First-principles data

According to r2SCAN with HSE06 band edges, CdTe(001) contacted by Al (remark: this method failed a lab check: a barrier's change between two contacts on one III–V crystal; this method failed a lab check: a barrier's change between two nitrides or other such compounds on Si or Ge) has a φ$_{Bn}$ of 0.11 eV and a φ$_{Bp}$ of 1.13 eV. In experiments on Al on CdTe, the Schottky barrier for electrons is 0.76 eV (300 K) and the Schottky barrier for holes is 0.68 eV (interface Fermi level relative to valence band maximum).
According to r2SCAN+rVV10, the Y-terminated YB$_{2}$(11$\bar{2}$1)–Cu(111) interface has a vertical distance across the interface of 1.87 Å.
At the r2SCAN+rVV10 level, F-43m NiMnSb(111) on R3m MoS2(0001) (remark: this method failed a lab check: work of separation) shows an interface separation energy of 1.08 J/m².
According to r2SCAN+rVV10, the InP(100)/Cu$_{2}$ZnSiTe$_{4}$(001) interface has an interface separation energy of 1.37 J/m², a shortest nearest-neighbour distance across the interface of 2.25 Å and a dipole-induced potential shift at the interface of 0.61 eV.